Ti2ZrRuN4 (P-6m2), at the lattice parameters of Ti2MoRuN4 by HSE06 => calculated band gap 0.00 eV